r²SCAN+U run on Y2V2O7 in Fd-3m finished: shear modulus G = 97 GPa, modulus of elasticity in tension = 253 GPa